Computed values

We ran rev-vdW-DF2 on SiH$_3$N(CH$_3$)$_2$ adsorbed on Ni-terminated δ-Ni$_2$Si(100) (axes b < a < c) precovered with 2.9 CH$_2$CHCH$_2$ per nm² (1.05 nm² cell) (remark: the layer rearranges into a higher form than its reference, and a lower one may exist; it may split as it lands) and found that its d(Si_ads–Ni_surf), shortest is 2.28 angstrom, its d(H_ads–Ni_surf), shortest is 1.56 angstrom, its C–N bond length in the adsorbate is 1.46 angstrom, its N–Si bond length in the adsorbate is 1.75 angstrom and its maximum Si-H bond length within the adsorbate is 1.76 angstrom.